Simulation summary

rVV10 gives Ti2Mo2S5Te3 (space group P3m1) (+2.25% uniaxial strain along [1-100], other dimensions held) a DOS near EF (about ±0.4 eV) of 0.492 states/eV per atom, an E_strained − E_unstrained of 3.373 meV/atom and a uniaxial stress σ (positive in tension) of 2.274 GPa. r²SCAN gives Ga₃NPSb (space group P3m1) (at 8 GPa) a (V − V0)/V0 of -8.140 %. HSE predicts that CaLuRh2 (space group Cmmm) has a theoretical band gap of 0.00 eV. HSE06+D3 gives C₂FNO (space group P-1) a crystal density of 1.537 g/cm3, a mean nearest-neighbour (NN) spacing of 1.198 angstrom, a cell parameter a of 4.204 angstrom, a length of lattice vector b of 5.885 angstrom, a unit-cell edge length c of 6.783 angstrom and an average distance from the F site to its first coordination shell of 1.322 angstrom.